Calculated properties

compound & symmetry & case & functional & result \\
\hline
Ir1 Zr1 & Cmcm, orthorhombic & - & r²SCAN & density 12.94 g/cm³; energy above the convex hull of competing phases 32 meV/atom; cohesive energy E_c 7.33 eV/atom; total DOS at the Fermi energy 0.64 per eV per atom \\
Ge1 In4 S8 & F-43m, cubic & - & r²SCAN & shear modulus 14 GPa; Young's modulus (Y) 39 GPa \\
Al8 Cd1 Cu6 O24 Th1 & Pm-3, cubic & - & r²SCAN & shear modulus 139 GPa; Young's modulus (Y) 348 GPa \\
Ba1 O3 Tc1 & P63/mmc, hexagonal & - & a learned potential, on a structure that the potential relaxed and DFT didn't & equilibrium volume V_0 from ML force field relaxation only (no DFT relaxation) 14.45 A^3/atom; formation energy from a machine-learning potential on its own relaxed structure without DFT relaxation -2.230 eV/atom; energy relative to competing phases from a machine-learning potential, on a geometry optimized with the potential but not with DFT 106 meV/atom \\
Al1 Fe6 Ga1 & Cmmm, orthorhombic & - & r²SCAN & cell volume per atom 12.1 A^3/atom \\
Al1 Ga1 Gd1 O6 Y1 & P-1, triclinic & - & HSE06 & high-frequency dielectric constant 3.92; frequency of the lowest Γ-point optical mode 107 cm-1; highest zone-centre phonon wavenumber with the longitudinal-optical (LO) correction 715 cm-1 \\
La3 Pb1 S8 Sb4 Se4 & Pm, monoclinic & - & r2SCAN+rVV10 & enthalpy of formation -1.11 eV/atom \\
Al1 Ca1 Ge1 O6 Y1 & Ibca, orthorhombic & - & r²SCAN & compression modulus 144 GPa \\
Ge1 Ir2 Ti1 & Fm-3m, cubic & - & r²SCAN & enthalpy of formation -0.46 eV/atom \\
(CH4)(S8)2 & P-4, tetragonal & phosphorus atom occupying a sulfur lattice site & r2SCAN+rVV10, against HSE06's band edges & E_C − E_D 3.06 eV; acceptor transition level relative to the valence band maximum 2.12 eV; min(E_T − E_V, E_C − E_T) for the deepest defect level 1.22 eV; photon energy at the acceptor emission maximum 1.87 eV; classical carrier capture barrier ΔE_b 3.53 eV \\
Al7 Cu6 Mg16 Se32 Tl3 & P-42m, tetragonal & - & r²SCAN & enthalpy of formation -1.02 eV/atom \\
tetragonal CsAuI3 perovskite & I4/mmm, tetragonal & - & r2SCAN+rVV10 & compression modulus 16 GPa \\
Be1 N1 Na1 & P63/mmc, hexagonal & - & r²SCAN & enthalpy of formation -0.67 eV/atom \\
Cr2 Ga1 O6 V1 & C2/c, monoclinic & - & HSE06 & calculated smallest valence-to-conduction band separation at the same k-point 2.84 eV; density 5.46 g/cm³; energy above the convex hull of competing phases 28 meV/atom \\
Cs3 K1 Li2 O8 P2 & P21/m, monoclinic & - & r²SCAN & compression modulus 36 GPa \\
F4 K2 Mo1 O3 & Cmc21, orthorhombic & - & HSE06 & calculated energy gap 4.30 eV \\
(121)-oriented F3 Hg1 K1 surface & Pnma, orthorhombic & - & r²SCAN & VBM depth below vacuum 6.64 eV \\
(012)-oriented Ba1 O4 Si1 Sr1 surface & P21/c, monoclinic & - & r²SCAN & surface energy per unit area 0.93 J m⁻² \\
BeAl2O4 & Fd-3m & - & r²SCAN & energy above the convex hull of competing phases 50 meV/atom \\
As12 La1 Rh1 Ru3 & R-3, rhombohedral & - & r²SCAN & calculated energy gap 0.14 eV \\
Ca1 Mg3 O4 & Cmmm, orthorhombic & - & r²SCAN & enthalpy of formation -2.94 eV/atom \\
Sb4 Sc5 Si1 & Cmcm, orthorhombic & - & r²SCAN & cell volume per atom 24.0 A^3/atom \\
LaNb3O6 & P63/mcm & - & r2SCAN, with faces that a learned potential relaxed and DFT didn't & formation energy of a 5 nm nanoparticle from MLIP-relaxed slabs (no DFT relaxation) -2.777 eV/atom \\
Al8 F48 In1 Na6 Rb17 & Immm, orthorhombic & - & derived from HSE06, and from the study of self-trapping (r2SCAN, with the carrier's self-interaction removed), with any spin-orbit correction & calculated E_g (incl. any SOC shift) − STH level depth 1.89 eV \\
(10-12)-oriented N3 Sc2 Ta1 surface & P63/mmc, hexagonal & - & r²SCAN & surface energy per unit area 2.63 J m⁻² \\
N2 Nb3 O4 & I4/mcm, tetragonal & - & r²SCAN & enthalpy of formation -2.00 eV/atom \\
Ga2 Mg1 O4 & Pnma, orthorhombic & - & r²SCAN & calculated energy gap 3.80 eV \\
Li8TaO6 & P-1 & - & r²SCAN & density 4.27 g/cm³; energy above the convex hull of competing phases 91 meV/atom; cohesive energy E_c 4.69 eV/atom \\
O4 Pb2 Zr1 & P42/mbc, tetragonal & - & r²SCAN & surface energy weighted by Wulff facet area fractions 0.47 J m⁻²; percentage of total facet area from the dominant form in the equilibrium morphology 35 %; flatness of the Wulff polyhedron 1; particle elongation (Gibbs–Wulff construction) 2.4; equilibrium morphology sphericity 0.85; 5 nm particle formation energy -2.217 eV/atom \\
Ca2Ru2Al2B & P4/mmm & (001) surface & r²SCAN & surface energy per unit area 0.47 J m⁻² \\
Hf3 N8 Y5 & P4/mmm, tetragonal & - & r²SCAN & net magnetization 0.00 μ_B/atom \\
Co1 Mn3 O7 Zn3 & P63, hexagonal & - & r²SCAN & enthalpy of formation -1.66 eV/atom \\